Crystal; Symmetry; System; Theory; V/N [Å³ per atom]
Sn3Ge8Pb; P3m1, no. 156; (11-20) plane strained biaxially by -0.75%; rVV10; 29.2